PBEsol ΔSCF on r2SCAN+rVV10 geometries run on dehydrated amorphous SiO2 with strained, exposed Si sites and 1.4 free OH/nm², O atom (in C4H10O3P; bonded to P, and to Si of the surface) of reacted BuPO3H2 (split into C4H10O3P (on Si) and H (on O)), coverage 0.69 per nm² (remark: its lab check passed, but had no case like this; one small patch, and a learned potential made the glass; the surface is metastable, as it has a lower form; other products may be lower) finished: O 1s BE (vs. E_vac of the adsorbate-free surface, one-point calibration to experiment) = 538.84 eV, binding energy offset of the oxygen 1s photoemission peak from the substrate's own peak = 0.66 eV